DFT results

## wurtzite ZnO, (0001) film at -2% biaxial strain
PBEsol results
remark: not checked against measurements
ε_⊥^S (static, E ⊥ c): 9.74
c-axis static dielectric constant, strain-clamped: 10.45

## wurtzite AlN alloyed with Sc at 33.3% of the cation sites, (0001) thin film under -1% biaxial strain, one quasirandom Al₃₂Sc₁₆N₄₈ supercell
PBEsol results
remark: not checked against measurements
ε_⊥^S (static, E ⊥ c): 9.87
c-axis static dielectric constant, strain-clamped: 13.06

## wurtzite AlN co-doped with B (8.33% of cation sites) and Y (8.33% of cation sites), cell and ions relaxed to zero stress, single Al₄₀B₄Y₄N₄₈ SQS cell
HSE06 results
ε_⊥^S (static, E ⊥ c): 9.14
c-axis static dielectric constant, strain-clamped: 10.57

## wurtzite ZnO alloyed with Be at 25% of the cation sites, (0001) thin film under 0% biaxial strain, one quasirandom Zn₃₆Be₁₂O₄₈ supercell
PBEsol results
remark: not checked against measurements
ε_⊥^S (static, E ⊥ c): 9.25
c-axis static dielectric constant, strain-clamped: 10.41

## wurtzite AlN co-doped with Mg (25% of cation sites) and Ta (12.5% of cation sites), (0001) thin film under -2% biaxial strain, one quasirandom Al₃₀Mg₁₂Ta₆N₄₈ supercell
LDA results
remark: not checked against measurements
ε_⊥^S (static, E ⊥ c): 9.12
c-axis static dielectric constant, strain-clamped: 11.19

## wurtzite AlN co-doped with Mg (16.7% of cation sites) and Ta (8.33% of cation sites), (0001) thin film under -3% biaxial strain, one quasirandom Al₃₆Mg₈Ta₄N₄₈ supercell
PBEsol results
remark: not checked against measurements
ε_⊥^S (static, E ⊥ c): 8.75
c-axis static dielectric constant, strain-clamped: 10.26

## wurtzite AlN with B on 16.7% of the cation sites, (0001) film at +3% biaxial strain, one quasi-random Al40B8N48 cell
r2SCAN results
remark: not checked against measurements
ε_⊥^S (static, E ⊥ c): 9.53
c-axis static dielectric constant, strain-clamped: 10.40

## wurtzite AlN co-doped with Mg (33.3% of cation sites) and V (16.7% of cation sites), cell and ions relaxed to zero stress, single Al₂₄Mg₁₆V₈N₄₈ SQS cell
HSE06 results
ε_⊥^S (static, E ⊥ c): 10.73
c-axis static dielectric constant, strain-clamped: 13.23

## wurtzite Ga0.75Sc0.25N with Y on 8.33% of the cation sites, stress-free, one quasi-random Ga32Sc12Y4N48 cell
LDA results
remark: not checked against measurements
ε_⊥^S (static, E ⊥ c): 11.23
c-axis static dielectric constant, strain-clamped: 14.46

## wurtzite AlN co-doped with Zn (4.17% of cation sites) and Si (4.17% of cation sites), cell and ions relaxed to zero stress, single Al₄₄Zn₂Si₂N₄₈ SQS cell
r2SCAN+rVV10 results
ε_⊥^S (static, E ⊥ c): 7.91
c-axis static dielectric constant, strain-clamped: 9.29

## wurtzite AlN alloyed with Gd at 33.3% of the cation sites, (0001) thin film under +3% biaxial strain, one quasirandom Al₃₂Gd₁₆N₄₈ supercell
r2SCAN results
remark: not checked against measurements
ε_⊥^S (static, E ⊥ c): 11.80
c-axis static dielectric constant, strain-clamped: 15.31

## wurtzite AlN co-doped with Zn (8.33% of cation sites) and Ta (4.17% of cation sites), cell and ions relaxed to zero stress, single Al₄₂Zn₄Ta₂N₄₈ SQS cell
r2SCAN results
ε_⊥^S (static, E ⊥ c): 8.38
c-axis static dielectric constant, strain-clamped: 9.97

## wurtzite GaN doped with Sc (41.7% of all cation sites), with the dopants filling adjacent c-planes in sequence, no external stress, supercell composition Ga₂₈Sc₂₀N₄₈
PBEsol results
remark: not checked against measurements
ε_⊥^S (static, E ⊥ c): 11.78
c-axis static dielectric constant, strain-clamped: 12.92

## wurtzite Al₀.₇₅Sc₀.₂₅N alloyed with B at 8.33% of the cation sites, cell and ions relaxed to zero stress, single Al₃₂Sc₁₂B₄N₄₈ SQS cell
HSE06 results
ε_⊥^S (static, E ⊥ c): 9.51
c-axis static dielectric constant, strain-clamped: 11.99

## wurtzite GaN alloyed with Gd at 50% of the cation sites, cell and ions relaxed to zero stress, single Ga₂₄Gd₂₄N₄₈ SQS cell
LDA results
remark: not checked against measurements
ε_⊥^S (static, E ⊥ c): 13.57
c-axis static dielectric constant, strain-clamped: 17.72

## wurtzite GaN alloyed with Sc at 16.7% of the cation sites, (0001) thin film under -1% biaxial strain, one quasirandom Ga₄₀Sc₈N₄₈ supercell
r2SCAN results
remark: not checked against measurements
ε_⊥^S (static, E ⊥ c): 9.96
c-axis static dielectric constant, strain-clamped: 11.48

## wurtzite GaN co-doped with Zn (8.33% of cation sites) and Zr (8.33% of cation sites), (0001) thin film under -2% biaxial strain, one quasirandom Ga₄₀Zn₄Zr₄N₄₈ supercell
PBEsol results
remark: not checked against measurements
ε_⊥^S (static, E ⊥ c): 10.60
c-axis static dielectric constant, strain-clamped: 12.83

## wurtzite Al₀.₆₇Sc₀.₃₃N co-doped with Ca (8.33% of cation sites) and Si (8.33% of cation sites), cell and ions relaxed to zero stress, single Al₂₄Sc₁₆Si₄Ca₄N₄₈ SQS cell
r2SCAN results
ε_⊥^S (static, E ⊥ c): 10.12
c-axis static dielectric constant, strain-clamped: 13.51

## wurtzite Al0.83Sc0.17N with La on 4.17% of the cation sites, stress-free, one quasi-random Al38Sc8La2N48 cell
r2SCAN results
ε_⊥^S (static, E ⊥ c): 9.54
c-axis static dielectric constant, strain-clamped: 11.78

## wurtzite GaN alloyed with Sc at 50% of the cation sites, (0001) thin film under -2% biaxial strain, one quasirandom Ga₂₄Sc₂₄N₄₈ supercell
PBEsol results
remark: not checked against measurements
ε_⊥^S (static, E ⊥ c): 11.42
c-axis static dielectric constant, strain-clamped: 14.23

## wurtzite AlN co-doped with Zn (16.7% of cation sites) and Ti (16.7% of cation sites), cell and ions relaxed to zero stress, single Al₃₂Zn₈Ti₈N₄₈ SQS cell
r2SCAN results
ε_⊥^S (static, E ⊥ c): 9.94
c-axis static dielectric constant, strain-clamped: 12.35

## wurtzite AlN alloyed with In at 33.3% of the cation sites, (0001) thin film under -1% biaxial strain, one quasirandom Al₃₂In₁₆N₄₈ supercell
r2SCAN+rVV10 results
remark: not checked against measurements
ε_⊥^S (static, E ⊥ c): 8.90
c-axis static dielectric constant, strain-clamped: 10.23

## wurtzite AlN alloyed with B at 8.33% of the cation sites, (0001) thin film under 0% biaxial strain, one quasirandom Al₄₄B₄N₄₈ supercell
LDA results
remark: not checked against measurements
ε_⊥^S (static, E ⊥ c): 8.36
c-axis static dielectric constant, strain-clamped: 9.89

## wurtzite Al₀.₇₅Sc₀.₂₅N co-doped with Mg (2.08% of cation sites) and Zr (2.08% of cation sites), cell and ions relaxed to zero stress, single Al₃₄Sc₁₂ZrMgN₄₈ SQS cell
HSE06 results
ε_⊥^S (static, E ⊥ c): 9.08
c-axis static dielectric constant, strain-clamped: 12.21

## wurtzite AlN alloyed with Er at 8.33% of the cation sites, cell and ions relaxed to zero stress, single Al₄₄Er₄N₄₈ SQS cell
HSE06 results
ε_⊥^S (static, E ⊥ c): 8.26
c-axis static dielectric constant, strain-clamped: 10.09

## wurtzite GaN alloyed with B at 4.17% of the cation sites, (0001) thin film under -1% biaxial strain, one quasirandom Ga₄₆B₂N₄₈ supercell
r2SCAN results
remark: not checked against measurements
ε_⊥^S (static, E ⊥ c): 9.44
c-axis static dielectric constant, strain-clamped: 10.64

## wurtzite AlN doped with Sc (41.7% of all cation sites), with the dopants filling adjacent c-planes in sequence, no external stress, supercell composition Al₂₈Sc₂₀N₄₈
r2SCAN+rVV10 results
ε_⊥^S (static, E ⊥ c): 10.05
c-axis static dielectric constant, strain-clamped: 11.42

## wurtzite Al₀.₈₃Sc₀.₁₇N alloyed with La at 8.33% of the cation sites, cell and ions relaxed to zero stress, single Al₃₆Sc₈La₄N₄₈ SQS cell
PBEsol results
ε_⊥^S (static, E ⊥ c): 10.93
c-axis static dielectric constant, strain-clamped: 14.35

## wurtzite ZnO alloyed with Ca at 4.17% of the cation sites, cell and ions relaxed to zero stress, single Zn₄₆Ca₂O₄₈ SQS cell
r2SCAN results
remark: not checked against measurements
ε_⊥^S (static, E ⊥ c): 8.71
c-axis static dielectric constant, strain-clamped: 9.65

## wurtzite AlN co-doped with Mg (16.7% of cation sites) and Hf (16.7% of cation sites), (0001) thin film under +1% biaxial strain, one quasirandom Al₃₂Mg₈Hf₈N₄₈ supercell
r2SCAN+rVV10 results
remark: not checked against measurements
ε_⊥^S (static, E ⊥ c): 9.03
c-axis static dielectric constant, strain-clamped: 12.59

## wurtzite ZnO with Li on 8.33% of the cation sites and compensating vacancies on 4.17% of the O sites, cell and ions relaxed to zero stress, single Zn₄₄Li₄O₄₆ SQS cell
r2SCAN results
remark: not checked against measurements
ε_⊥^S (static, E ⊥ c): 8.36
c-axis static dielectric constant, strain-clamped: 9.25

## wurtzite Al₀.₇₅Sc₀.₂₅N co-doped with Mg (8.33% of cation sites) and Ti (8.33% of cation sites), cell and ions relaxed to zero stress, single Al₂₈Sc₁₂Ti₄Mg₄N₄₈ SQS cell
LDA results
ε_⊥^S (static, E ⊥ c): 10.16
c-axis static dielectric constant, strain-clamped: 14.96